Calculations on the (10-11) facet of rhombohedral Ga2Fe3 (R-3m) with r2SCAN meta-GGA yield an electron work function of 4.42 eV.
Calculations on rhombohedral BePb26S27 (R3m) with r²SCAN+rVV10 yield a formation energy per atom of -0.67 eV/atom.
With r²SCAN+rVV10, we obtain for the (11-20) facet of rhombohedral BiSb3Te6 (R3m) a surface energy per unit area of 0.53 J/m^2.
Calculations on rhombohedral Al8GaAu3 (R3m) with r2SCAN meta-GGA yield a net magnetization of 0.00 μ_B/atom.
Calculations on orthorhombic HfRaS3 (Pnma) with DD-r²SCANH with spin-orbit coupling yield a DD-r2SCANH minimum direct gap minus fundamental gap of 0.03 eV.
With HSE06 hybrid DFT, we obtain for Ag4TeSe5 (I4/m) a computed energy gap of 0.00 eV.
Calculations on orthorhombic LaInO3 (Pnma) with r²SCAN+rVV10 yield a bulk modulus of 154 GPa.
Calculations on hexagonal Ta7EuO19 (P6_322) with r2SCAN meta-GGA yield a ρ of 8.51 g/cc, an E_hull (compound itself excluded from the hull) of 10 meV per atom and a cohesive energy E_c of 7.28 eV/atom.
Calculations on triclinic Tc4Cr4Mo4Si23 (P1) with r2SCAN meta-GGA yield a net magnetization of 0.00 μ_B/atom.
Calculations on the (110) facet of orthorhombic Tl3K5O (Immm) with r²SCAN+rVV10 yield a surface energy per unit area of 0.28 J/m^2.
With r2SCAN meta-GGA, we obtain for the (01-1) facet of triclinic Al5GaZn4Se12 (P1) a surface energy per unit area of 0.44 J/m^2.
With r²SCAN+rVV10, we obtain for tetragonal Be6Cu2Pd (I4_1/amd) a computed energy gap of 0.00 eV.
With r2SCAN meta-GGA, we obtain for Sc3Ti13C14 (Pm-3m) a formation energy per atom of -0.85 eV/atom.
Calculations on stillwellite-type lanthanum borogermanate (P3_1) with r2SCAN meta-GGA yield a formation energy per atom of -2.78 eV/atom.
Calculations on trigonal CdMgTe2 (P-3m1) with r²SCAN+rVV10 yield a net magnetization of 0.00 μ_B/atom.
With revTPSS, we obtain for tetragonal Al4Cu2Rh3 (I4/mmm) a V/N of 12.8 Å³/atom.
Calculations on Ba3Hf2O7 (I4/mmm) with r2SCAN meta-GGA yield a weighted surface energy of the Wulff shape of 0.88 J/m^2, a fractional area of the dominant set of symmetry-equivalent faces on the Wulff polyhedron of 48 %, a flatness of the minimum-surface-energy crystal shape of 1.79, an elongation of the equilibrium crystal shape of 1, a sphericity (Wulff construction) of 0.84 and an energy of formation of a 5 nm nanocrystal of -3.396 eV/atom.
With r2SCAN meta-GGA, we obtain for triclinic Ba6V12O37 (P1) a shear modulus of 23 GPa and a Young's modulus of 61 GPa.
With r²SCAN+U, we obtain for triclinic MoW2Fe2O12 (P-1) a formation energy of a surface O vacancy of 3.68 eV.
With r2SCAN meta-GGA, we obtain for the (110) surface of Cs3LuAs2 (Ibam) a surface energy per unit area of 0.22 J/m^2.
Calculations on cubic FeMnVSi (F-43m) with r2SCAN meta-GGA yield a bulk modulus of 279 GPa.
With r2SCAN meta-GGA, we obtain for L12 Pt3Er a ρ of 18.59 g/cc, an E_hull (compound itself excluded from the hull) of -150 meV per atom and a total DOS at the Fermi energy of 0.72 per eV per atom.
With r2SCAN meta-GGA, we obtain for tetragonal InNi2Sc2 (I4_1/amd) a net magnetization of 0.00 μ_B/atom.
With r2SCAN meta-GGA, we obtain for triclinic Ga3FeZn8O9N3 (P1) an E_hull (compound itself excluded from the hull) of 47 meV per atom, a cohesive energy E_c of 4.04 eV/atom and a total DOS at the Fermi energy of 0.12 per eV per atom.
With HSE06 hybrid DFT, we obtain for HgGaO2 (P-1) a computed smallest valence-to-conduction band separation at the same k-point of 1.46 eV and a computed E_g (with SOC) of 0.27 eV.
Calculations on trigonal Bi3Pt2Li7 (P-3m1) with r²SCAN+D4 yield a ρ of 8.49 g/cc, an E_hull (compound itself excluded from the hull) of 51 meV per atom and a total DOS at the Fermi energy of 0.27 per eV per atom.
With r²SCAN+rVV10, we obtain for In2Se3 (R-3c) a formation energy per atom of -0.65 eV/atom. As measured, In2Se3 (SOL-A) has a formation enthalpy of -78 kcal/mol (298 K).
Calculations on trigonal TaTi2N3 (P-3m1) with r2SCAN meta-GGA yield a bulk modulus of 310 GPa.
With r2SCAN meta-GGA, we obtain for the (100) facet of Ti3P-type Nb3Si a surface energy per unit area of 2.56 J/m^2.
Calculations on NaYB4C4 (I422) with HSE06 hybrid DFT yield a computed smallest valence-to-conduction band separation at the same k-point of 1.29 eV, a computed E_g (with SOC) of 0.64 eV, a ρ of 3.34 g/cc and an E_hull (compound itself excluded from the hull) of 102 meV per atom.
With r2SCAN meta-GGA, we obtain for the (001) facet of tetragonal ZrSiSb (I4/mmm) an electron work function of 5.23 eV.
Calculations on CsNaLu2Te4 (P63/mmc) with r²SCAN+rVV10 yield a shear modulus of 21 GPa and a Young's modulus of 53 GPa.